Simulation summary

LDA predicts that CuSc2O [R3m] (+3% biaxial strain in the (0001) plane) has a cell volume per atom of 14.1 A^3/atom. r2SCAN+rVV10 predicts that AgCu$_{3}$Ba$_{2}$O$_{4}$ [C2/m, #12] (at 1.5 GPa) has a cell volume per atom of 16.3 A^3/atom. TM gives ordered Si$_{0.5}$Ge$_{0.5}$ [I2$_{1}$3, #199] (remark: doubtful: the cell isn't fully relaxed) a cell volume per atom of 18.9 A^3/atom. GGA-PBEsol predicts that Cs2PbCl2At2 [I4/mmm] (at 1.5 GPa) has a cell volume per atom of 40.2 A^3/atom.